Computed values

When Rb2In4O7 (rubidium indium oxide) (space group P-31m) is calculated with hybrid DFT (HSE06), the theoretical Eg^dir is 3.06 eV and the theoretical energy gap including spin-orbit interaction is 3.02 eV. We ran hybrid DFT (HSE06) on Co3WP6O24 (space group P1) and found that its theoretical Eg^dir is 0.43 eV. We ran r2SCAN+rVV10 on AgInHfTe3 (silver indium hafnium telluride) (space group Cmcm) and found that its theoretical Eg^dir is 0.23 eV and its theoretical energy gap including spin-orbit interaction is 0.07 eV. We ran hybrid DFT (HSE06) on KPuSe4 (potassium plutonium selenide) (space group P4/nbm) and found that its theoretical Eg^dir is 1.80 eV.